N occupying the oxygen site in a-InGaZnO<sub>4</sub>, charge 0, with N bonded to Ga at 1.92 Å, Zn at 1.94 Å, In at 2.20 Å / r2SCAN (remark: a learned potential made the glass) / Bader charge of that N -1.19 e
N on O's site in amorphous Ga2O3, charge 0, with N bonded to Ga at 1.89 Å, Ga at 1.92 Å, Ga at 2.05 Å, Ga at 2.20 Å / r2SCAN (remark: a learned potential made the glass) / Bader charge of that N -1.25 e